Calculated properties

r²SCAN predicts that InPt₂Sc₃ in #123 has a volume of 19.4 A^3/atom.
r²SCAN gives AgAs₄Ca₂Cu₃ in #115 (remark: metallic, and in good metals electrons carry most of the heat) a bulk-to-shear modulus ratio of 2.93, a vl of 4.48 km/s, a transverse elastic wave velocity vt of 2.17 km/s, an average elastic wave velocity vm of 2.44 km/s, a Debye temperature of 275 K and a minimum lattice thermal conductivity of 0.70 W/mK.